{"formula": "LaIrO5", "sg": "P-1", "xc": "r²SCAN", "mean Bader charge on lanthanum atoms [e]": 2.25, "mean Bader charge on iridium atoms [e]": 2.46, "mean Bader charge on oxygen atoms [e]": -0.94}
{"formula": "VMn₄Ru", "sg": "C2, No. 5", "xc": "r²SCAN", "mean Bader charge on vanadium atoms [e]": 0.91, "mean Bader charge on manganese atoms [e]": 0.00, "mean Bader charge on ruthenium atoms [e]": -0.92}
{"formula": "Ca6PuO8", "sg": "Fm-3m", "xc": "r²SCAN+U", "mean Bader charge on calcium atoms [e]": 1.55, "mean Bader charge on plutonium atoms [e]": 2.22, "mean Bader charge on oxygen atoms [e]": -1.44}
{"formula": "RaSr₂OsO₆(O₂)", "sg": "P2/m, No. 10", "xc": "r²SCAN", "mean Bader charge on radium atoms [e]": 1.67, "mean Bader charge on strontium atoms [e]": 1.64, "mean Bader charge on osmium atoms [e]": 2.90, "mean Bader charge on oxygen atoms [e]": -0.98}
{"formula": "Zr₄PdGa", "sg": "P4/mcc, No. 124", "xc": "r²SCAN", "mean Bader charge on zirconium atoms [e]": 0.78, "mean Bader charge on palladium atoms [e]": -1.58, "mean Bader charge on gallium atoms [e]": -1.55}
{"formula": "CePa₄O₁₀", "sg": "I4/mmm, No. 139", "xc": "r²SCAN", "mean Bader charge on cerium atoms [e]": 2.16, "mean Bader charge on protactinium atoms [e]": 2.77, "mean Bader charge on oxygen atoms [e]": -1.32}
{"formula": "RbTlCuCl5", "sg": "C2/c", "xc": "r²SCAN+U+rVV10", "mean Bader charge on rubidium atoms [e]": 0.88, "mean Bader charge on thallium atoms [e]": 1.34, "mean Bader charge on copper atoms [e]": 0.71, "mean Bader charge on chlorine atoms [e]": -0.58}
{"formula": "TmMoO₄Cl", "sg": "C2/m, No. 12", "xc": "r²SCAN", "mean Bader charge on thulium atoms [e]": 2.28, "mean Bader charge on molybdenum atoms [e]": 2.78, "mean Bader charge on oxygen atoms [e]": -1.08, "mean Bader charge on chlorine atoms [e]": -0.74}
{"formula": "ordered SrRh₂Sb₀.₅As₁.₅", "sg": "P4̄m2, No. 115", "xc": "r²SCAN", "mean Bader charge on strontium atoms [e]": 1.40, "mean Bader charge on rhodium atoms [e]": -0.52, "mean Bader charge on antimony atoms [e]": 0.26, "mean Bader charge on arsenic atoms [e]": -0.32}
{"formula": "NaCuUTe₃", "sg": "Cmcm, No. 63", "xc": "r²SCAN+rVV10", "mean Bader charge on sodium atoms [e]": 0.87, "mean Bader charge on copper atoms [e]": 0.12, "mean Bader charge on uranium atoms [e]": 1.75, "mean Bader charge on tellurium atoms [e]": -0.92}
{"formula": "ordered Ba₁.₅Sr₃.₅Ga₂", "sg": "C2/m, No. 12", "xc": "r²SCAN", "mean Bader charge on barium atoms [e]": 0.98, "mean Bader charge on strontium atoms [e]": 1.01, "mean Bader charge on gallium atoms [e]": -2.46}
{"formula": "Sr₂Pd₅Au₁₂", "sg": "R3̄m, No. 166", "xc": "r²SCAN", "mean Bader charge on strontium atoms [e]": 1.51, "mean Bader charge on palladium atoms [e]": -0.04, "mean Bader charge on gold atoms [e]": -0.23}
{"formula": "Ti₃Nb₂", "sg": "I4/mmm, No. 139", "xc": "r²SCAN", "mean Bader charge on titanium atoms [e]": 0.63, "mean Bader charge on niobium atoms [e]": -0.95}
{"formula": "K₂Mn₂C₁₂O₁₂·2H₂O", "sg": "P2₁/c, No. 14", "xc": "r²SCAN+rVV10", "mean Bader charge on potassium atoms [e]": 0.89, "mean Bader charge on manganese atoms [e]": 1.61, "mean Bader charge on hydrogen atoms [e]": 0.62, "mean Bader charge on carbon atoms [e]": 0.87, "mean Bader charge on oxygen atoms [e]": -1.28}
{"formula": "Pd₉Pt₂Zn", "sg": "P4/mmm, No. 123", "xc": "r²SCAN", "mean Bader charge on palladium atoms [e]": -0.01, "mean Bader charge on platinum atoms [e]": -0.23, "mean Bader charge on zinc atoms [e]": 0.58}
{"formula": "Rh5Pt", "sg": "P4/mmm", "xc": "r²SCAN", "mean Bader charge on rhodium atoms [e]": 0.04, "mean Bader charge on platinum atoms [e]": -0.21}
{"formula": "Gd₃ONSe₂", "sg": "C2/m, No. 12", "xc": "r²SCAN", "mean Bader charge on gadolinium atoms [e]": 1.93, "mean Bader charge on oxygen atoms [e]": -1.38, "mean Bader charge on nitrogen atoms [e]": -1.75, "mean Bader charge on selenium atoms [e]": -1.34}
{"formula": "CuPtCl5", "sg": "C2/c", "xc": "r²SCAN+U+rVV10", "mean Bader charge on copper atoms [e]": 0.75, "mean Bader charge on platinum atoms [e]": 1.02, "mean Bader charge on chlorine atoms [e]": -0.35}
{"formula": "Ga₃V₈Mo₄S₂₄", "sg": "P1, No. 1", "xc": "r²SCAN", "mean Bader charge on gallium atoms [e]": 1.31, "mean Bader charge on vanadium atoms [e]": 1.49, "mean Bader charge on molybdenum atoms [e]": 1.27, "mean Bader charge on sulfur atoms [e]": -0.87}
{"formula": "Cu2VTe3", "sg": "C2/m", "xc": "r²SCAN", "mean Bader charge on copper atoms [e]": 0.15, "mean Bader charge on vanadium atoms [e]": 1.17, "mean Bader charge on tellurium atoms [e]": -0.49}
{"formula": "YScCr2Si2C", "sg": "Cm", "xc": "r²SCAN", "mean Bader charge on yttrium atoms [e]": 1.69, "mean Bader charge on scandium atoms [e]": 1.63, "mean Bader charge on chromium atoms [e]": 0.53, "mean Bader charge on silicon atoms [e]": -1.29, "mean Bader charge on carbon atoms [e]": -1.80}
{"formula": "Rb₂Sc₂HfS₆", "sg": "C2/m, No. 12", "xc": "r²SCAN+rVV10", "mean Bader charge on rubidium atoms [e]": 0.82, "mean Bader charge on scandium atoms [e]": 1.88, "mean Bader charge on hafnium atoms [e]": 2.28, "mean Bader charge on sulfur atoms [e]": -1.28}
{"formula": "WMo₂Te₂S₄", "sg": "P3m1, No. 156", "xc": "r²SCAN+rVV10", "mean Bader charge on tungsten atoms [e]": 1.49, "mean Bader charge on molybdenum atoms [e]": 0.96, "mean Bader charge on tellurium atoms [e]": -0.27, "mean Bader charge on sulfur atoms [e]": -0.72}
{"formula": "Cs₃TiBr₆", "sg": "C2/c, No. 15", "xc": "r²SCAN+U+rVV10", "mean Bader charge on cesium atoms [e]": 0.85, "mean Bader charge on titanium atoms [e]": 1.82, "mean Bader charge on bromine atoms [e]": -0.73}
{"formula": "Ca₆N₃HBr₂", "sg": "P3̄m1, No. 164", "xc": "r²SCAN", "mean Bader charge on calcium atoms [e]": 1.43, "mean Bader charge on nitrogen atoms [e]": -2.03, "mean Bader charge on hydrogen atoms [e]": -0.82, "mean Bader charge on bromine atoms [e]": -0.84}
{"formula": "WMo₂Se₂S₄", "sg": "P6̄m2, No. 187", "xc": "r²SCAN+rVV10", "mean Bader charge on tungsten atoms [e]": 1.14, "mean Bader charge on molybdenum atoms [e]": 1.33, "mean Bader charge on selenium atoms [e]": -0.56, "mean Bader charge on sulfur atoms [e]": -0.67}
{"formula": "YRhInAl4", "sg": "P4/mmm", "xc": "r²SCAN", "mean Bader charge on yttrium atoms [e]": 1.39, "mean Bader charge on rhodium atoms [e]": -4.29, "mean Bader charge on indium atoms [e]": -0.98, "mean Bader charge on aluminum atoms [e]": 0.97}
{"formula": "Cu₃MgCo₄O₁₂", "sg": "Im3̄, No. 204", "xc": "r²SCAN+U", "mean Bader charge on copper atoms [e]": 1.31, "mean Bader charge on magnesium atoms [e]": 1.80, "mean Bader charge on cobalt atoms [e]": 1.59, "mean Bader charge on oxygen atoms [e]": -1.01}
{"formula": "BaMo(PO4)2", "sg": "P-3", "xc": "r²SCAN+U", "mean Bader charge on barium atoms [e]": 1.71, "mean Bader charge on molybdenum atoms [e]": 2.52, "mean Bader charge on phosphorus atoms [e]": 3.88, "mean Bader charge on oxygen atoms [e]": -1.50}
{"formula": "CsHIF₇", "sg": "P1̄, No. 2", "xc": "r²SCAN", "mean Bader charge on cesium atoms [e]": 0.96, "mean Bader charge on hydrogen atoms [e]": 0.74, "mean Bader charge on iodine atoms [e]": 3.19, "mean Bader charge on fluorine atoms [e]": -0.70}
{"formula": "Ba₂CuAl₇", "sg": "P4̄m2, No. 115", "xc": "r²SCAN", "mean Bader charge on barium atoms [e]": 1.14, "mean Bader charge on copper atoms [e]": -0.86, "mean Bader charge on aluminum atoms [e]": -0.20}
{"formula": "Sr₂Sn₂As₂P", "sg": "C2/m, No. 12", "xc": "r²SCAN+rVV10", "mean Bader charge on strontium atoms [e]": 1.46, "mean Bader charge on tin atoms [e]": 0.47, "mean Bader charge on arsenic atoms [e]": -1.22, "mean Bader charge on phosphorus atoms [e]": -1.43}